Computed values

[r2SCAN+rVV10] Ba3GaAs3 (barium gallium arsenide) in Pnma, No. 62: elastic constant (C44) = 16.3 GPa, elastic constant (C55) = 20.1 GPa, elastic constant (C66) = 16.1 GPa
[r²SCAN] Lu4Zr3O12 in P-1: elastic constant (C24) = 8.0 GPa, elastic constant (C25) = -13.3 GPa, elastic constant (C26) = 2.9 GPa, elastic constant (C34) = 2.2 GPa, elastic constant (C35) = 19.2 GPa, elastic constant (C36) = -16.6 GPa
[r²SCAN] WSb2O6 in P21: elastic constant (C11) = 141 GPa, elastic constant (C12) = 21.3 GPa, elastic constant (C13) = 14.2 GPa, elastic constant (C22) = 82.9 GPa, elastic constant (C23) = 38.7 GPa, elastic constant (C33) = 126 GPa
[r²SCAN] Cu-Nb-Al compound Cu2NbAl in P4/mmm, No. 123: elastic constant (C11) = 194 GPa, elastic constant (C12) = 149 GPa, elastic constant (C13) = 141 GPa, elastic constant (C33) = 195 GPa, elastic constant (C44) = 122 GPa, elastic constant (C66) = 77.5 GPa
[r²SCAN] Ca-Ti-Al compound CaTi2Al20 in Fd-3m, No. 227: elastic constant (C11) = 147 GPa, elastic constant (C12) = 61.9 GPa, elastic constant (C44) = 72.0 GPa
[r²SCAN] V3AlB4 in Pmmm: elastic constant (C11) = 564 GPa, elastic constant (C12) = 107 GPa, elastic constant (C13) = 101 GPa, elastic constant (C22) = 429 GPa, elastic constant (C23) = 129 GPa, elastic constant (C33) = 438 GPa
[r2SCAN+U] Mg2NiSbO6 in P21/m: elastic constant (C44) = 56.3 GPa, elastic constant (C55) = 74.1 GPa, elastic constant (C66) = 74.1 GPa, elastic constant (C15) = 23.3 GPa, elastic constant (C25) = -7.7 GPa, elastic constant (C35) = 25.3 GPa
[r2SCAN+rVV10] C16H12K2O6 in P2_1/c, No. 14: elastic constant (C44) = 8.0 GPa, elastic constant (C55) = 10.8 GPa, elastic constant (C66) = 11.3 GPa, elastic constant (C15) = 9.0 GPa, elastic constant (C25) = 1.9 GPa, elastic constant (C35) = -6.0 GPa
[r2SCAN+rVV10] Ag(C2H6N2S)(CN) in P-1, No. 2: elastic constant (C24) = -4.8 GPa, elastic constant (C25) = 2.3 GPa, elastic constant (C26) = 8.2 GPa, elastic constant (C34) = -8.4 GPa, elastic constant (C35) = 8.4 GPa, elastic constant (C36) = 8.4 GPa
[r²SCAN] TiWB2 in Pmc21: elastic constant (C11) = 616 GPa, elastic constant (C12) = 120 GPa, elastic constant (C13) = 166 GPa, elastic constant (C22) = 595 GPa, elastic constant (C23) = 149 GPa, elastic constant (C33) = 567 GPa
[r²SCAN] SrHf(PO4)2 in P-3, No. 147: elastic constant (C11) = 77.9 GPa, elastic constant (C12) = -12.1 GPa, elastic constant (C13) = 41.2 GPa, elastic constant (C33) = 91.7 GPa, elastic constant (C44) = 48.4 GPa, elastic constant (C14) = 15.2 GPa
[r²SCAN] Y2Te4SO14 in P-1, No. 2: elastic constant (C24) = 7.2 GPa, elastic constant (C25) = 4.1 GPa, elastic constant (C26) = -0.3 GPa, elastic constant (C34) = 15.4 GPa, elastic constant (C35) = 5.4 GPa, elastic constant (C36) = 5.1 GPa
[r²SCAN] Li7Ge2 (lithium germanide) in Cmmm, No. 65: elastic constant (C44) = 10.6 GPa, elastic constant (C55) = 39.7 GPa, elastic constant (C66) = 44.3 GPa
[r²SCAN] Gd3ScO6 in R-3: elastic constant (C15) = 8.4 GPa
[r²SCAN] Mg2In3Ga in Pmm2 (remark: elastically unstable): elastic constant (C11) = 88.4 GPa, elastic constant (C12) = 23.3 GPa, elastic constant (C13) = 23.9 GPa, elastic constant (C22) = 79.2 GPa, elastic constant (C23) = 50.2 GPa, elastic constant (C33) = 54.0 GPa
[r2SCAN+rVV10] CaZn(TeO3)2 in C2/c, No. 15: elastic constant (C44) = 12.0 GPa, elastic constant (C55) = 18.6 GPa, elastic constant (C66) = 14.5 GPa, elastic constant (C15) = -1.3 GPa, elastic constant (C25) = 8.5 GPa, elastic constant (C35) = 18.2 GPa